Computed values

crystal & system & functional & remark & nearest-neighbour distance from In [Å] \\
\hline
interstitially incorporated In in amorphous LaAlO$_{3}$ & total cell charge +2, mean over cells of the lowest-energy site & r2SCAN meta-GGA & this method missed its lab check; a learned potential made the glass & 2.09 \\